Zn₄BeMgSe₂Te₄ [Cm, No. 8]; r2SCAN+D3(BJ)+SOC; enthalpy of formation: -0.68 eV atom⁻¹
CuNiTi [Cmcm, No. 63]; BEEF-vdW; enthalpy of formation: -0.23 eV atom⁻¹
TaNi6Al [P4/mmm]; r²SCAN; enthalpy of formation: -0.41 eV atom⁻¹
Zr₂HfS₄Se₂ [Cm, No. 8]; r2SCAN+D3(BJ); enthalpy of formation: -1.78 eV atom⁻¹
Zn₄Hg₂S₃Se₃ [P3m1, No. 156]; HSE; enthalpy of formation: -0.68 eV atom⁻¹
Fe₄SrBaP₂As₂ [Amm2, No. 38]; r²SCAN; enthalpy of formation: -0.57 eV atom⁻¹
Heusler InPd₂Sc [Fm3̄m, No. 225]; LAK; enthalpy of formation: -0.79 eV atom⁻¹
CaBiN [Pmmn]; GGA-PBEsol; enthalpy of formation: -0.54 eV atom⁻¹
In₂B₄N₃P₃ [C222, No. 21]; HSE (remark: doubtful: it includes the strain energy of another functional's geometry); enthalpy of formation: -0.02 eV atom⁻¹
Na2Hf2O5 [C2/m]; BEEF-vdW (remark: doubtful: it includes the strain energy of another functional's geometry); enthalpy of formation: -2.86 eV atom⁻¹
AuBa₂O₂Br [R3̄m, No. 166]; BEEF-vdW; enthalpy of formation: -2.17 eV atom⁻¹
Cu₄Rh [I4/mmm, No. 139]; r²SCAN; enthalpy of formation: 0.05 eV atom⁻¹
NbCrSr₂O₆ [C2/m, No. 12]; GGA-PBEsol (remark: not the ground state); enthalpy of formation: -2.83 eV atom⁻¹
Pt₂FeNb [P4/mmm, No. 123]; PET-OMat-S (machine-learned potential); enthalpy of formation: -0.45 eV atom⁻¹
Zn₂MgS₃ [Immm, No. 71]; HSE; enthalpy of formation: -0.96 eV atom⁻¹
InSr₃O [Pm3̄m, No. 221]; GGA-PBEsol; enthalpy of formation: -1.35 eV atom⁻¹